Simulation summary

Formula  Symmetry  Case  Method  Remark  Result
ferroelectric orthorhombic HfO$_2$  -  defect pair of a tantalum atom occupying a hafnium lattice site and a hydrogen interstitial defect, lowest formation energy configuration for each q  DFT-HSE06  not checked against measurements  acceptor ionization energy (0/−) 4.83 eV; pressure dependence of the (0/-1) level above E$_V$, d(E$_T$ − E$_V$)/dP 22 meV/GPa; ∂(E$_{CBM}$ − ε(0/-1))/∂P -13 meV/GPa
a-In–Ga–Zn–O with cation ratio In:Ga:Zn = 1:3:2  -  O atom (bonded to 1 In, 1 Ga and 2 Zn; 3.81 Å from the defect) at interstitial H (charge +1; as a hydroxyl; nearest metals Ga at 2.4 Å, Ga at 2.5 Å, Ga at 2.5 Å, Zn at 2.6 Å and In at 3.1 Å)  DFT-r2SCAN  not checked against measurements; a learned potential made the glass; without the cell's charged background, about 0.2 eV higher per unit of positive charge; with the core hole its sign may differ  initial-state O 1s core-level binding energy shift relative to the O average in the defect-free film 0.23 eV; initial-state O 1s core-level binding energy shift relative to the same atom in the defect-free structure 0.30 eV
wurtzite AlN  P6$_3$mc, No. 186  defect pair of a boron atom occupying an aluminum lattice site and an oxygen atom occupying a nitrogen lattice site, charge 0, spin 1/2, about Cs symmetry, nucleus: B with 3 N at 1.59 to 1.60 Å and 1 Al at 2.46 Å, part of the defect and with the most spin  PBEsol on HSE06 geometries  -  isotropic ¹¹B hyperfine coupling constant 93.6 MHz; ¹¹B anisotropic hyperfine constant b (A∥ = a + 2b) 30.3 MHz; ¹¹B quadrupolar coupling constant C$_Q$ -0.11 MHz; N↑ − N↓ in the atom's Voronoi cell 0.435 electrons
Zr  P6$_3$/mmc, No. 194  Li$_\text{i}$ diffusion  PBEsol on r²SCAN geometries  not checked against measurements  transition-state solution energy of Li, highest saddle, vs. elemental bulk Li 2.49 eV
MoP  P$\bar{6}$m2, No. 187  Li$_\text{i}$ diffusion  PBEsol on r²SCAN geometries  not checked against measurements  diffusion barrier along [001] 2.20 eV; upper limit on the migration energy for diffusion in all three dimensions 3.20 eV; transition-state solution energy of Li, highest saddle, vs. elemental bulk Li 4.05 eV
a-InGaO (In:Ga = 3:1)  -  O atom (bonded to 3 In; 3.63 Å from the defect) at an O vacancy holding two H (charge +2; as one H on metal and a hydroxyl; the missing O was bonded to 3 In and 1 Ga; nearest metals In at 2.1 Å, Ga at 2.2 Å, In at 2.2 Å, In at 2.5 Å and In at 3.4 Å)  DFT-r2SCAN  not checked against measurements; a learned potential made the glass; without the cell's charged background, about 0.2 eV higher per unit of positive charge; with the core hole its sign may differ  initial-state O 1s core-level binding energy shift relative to the O average in the defect-free film -0.31 eV; initial-state O 1s core-level binding energy shift relative to the same atom in the defect-free structure 0.01 eV
parallel bilayer of H-WTe2 on PtS2 in AbC AbA stacking  -  sites labeled bottom to top, uppercase for anions and lowercase for cations, strained to the same lattice parameter  rev-vdW-DF2  not checked against measurements  out-of-plane potential difference (top minus bottom, in vacuum) 438.1 mV; interlayer shear mode of rigid layers 16.2 cm-1; interlayer breathing mode frequency in the rigid-layer approximation 23.2 cm-1
a free-standing (101) film of 8 cation layers cut from polar orthorhombic (Pca21) Hf0.5Zr0.5O2  -  polar axis c, Hf and Zr in alternate planes, with 3 × (O added as a peroxide) on each face per 37 Å² cell  r²SCAN+rVV10  not checked against measurements  relative change in interlayer spacing from the bulk value for cation layers 7 and 8 (layer 1 at the positive face of the polarisation) -2.6 %